Calculated properties

NaMnVF6 (P42nm), +1% biaxial strain in the (001) plane, other dimensions held by LAK → net spin moment 0.78 μ_B/atom
Sb2AlP3 (P-3m1) by PET-OMat-S (machine-learned potential) → bulk modulus B_0 82 GPa